{"formula": "InB7N8", "sg": "Amm2", "case": "under 4 GPa", "xc": "PBE0@PBE", "calculated minimum direct band gap [eV]": 3.165}
{"formula": "Cs6OCl4", "sg": "R-3c", "case": "under uniaxial strain of +2% in the [0001] direction", "xc": "r2SCAN meta-GGA", "energy difference ΔE with respect to the unstrained lattice [meV per atom]": 1.070, "uniaxial stress (tension positive) [GPa]": 0.439}
{"formula": "Ba2ZrRuO6", "sg": "P4/mmm", "xc": "SevenNet-0 (machine-learned potential)", "remark": "not the ground state", "minimum optical phonon frequency ω_min at the Γ point (imaginary modes negative) [cm-1]": 74.59}
{"formula": "Mg2GeO2Se2", "sg": "Cm", "case": "under uniaxial strain of -3% in the [010] direction", "xc": "HSE06@PBE", "calculated band gap [eV]": 1.51}
{"formula": "Ti2CuAl", "sg": "Cmmm", "xc": "optB88-vdW", "calculated band gap [eV]": 0.00}
{"formula": "zinc-blende GaSb", "sg": "F-43m", "observed": "band gap = 0.7 eV (cubic, 300 K)", "xc": "rSCAN", "calculated band gap [eV]": 0.44}
{"formula": "MnP-type NiSi", "sg": "Pnma", "case": "biaxially strained by -1% in the (001) plane", "xc": "DFT (PBE)", "remark": "doubtful", "energy difference ΔE with respect to the unstrained lattice [meV per atom]": 2.345}
{"formula": "Ta2IrAl", "sg": "Pmmm", "xc": "DFT (PBEsol)", "cell volume per atom [Å^3/atom]": 15.9}